Simulation summary

HSE06 predicts that the orthorhombic CdHg2S3 (100) surface [Imm2] (6.2 Å thick layer) has a surface energy of 0.30 J m-2.

LDA gives hexagonal CoNi [P-6m2] a mean atomic volume of 10.0 Å^3/atom.

r²SCAN gives the monoclinic Ge4S2SeTe (010) surface [P21/m] (9.8 Å thick layer) an IP of 4.72 eV.

r²SCAN gives the (100) face of tetragonal rubidium tetrachlorochromate(II) (Rb2CrCl4) [I4/mmm] (7.4 Å thick layer) an average nearest-neighbor distance of 2.673 Å, a z_max − z_min of the slab's atomic positions of 5.494 Å and a shortest interatomic contact of 2.383 Å.